When the reaction NiCp(NO)* → Ni(Cp)* + NO* on Ni/Si-terminated NiSi(111) precovered with 2.6 Si per nm² (cell cross-section 1.16 nm^2) is calculated with rev-vdW-DF2, the Ni-N bond length in the transition state (breaking bond) is 2.76 angstrom, the ν_imag of the transition state (magnitude, slab frozen) is 56 cm⁻¹, the q_Bader(ads) at the TS is -2.28 e and the zero-point energy correction to the forward activation energy is -0.02 eV.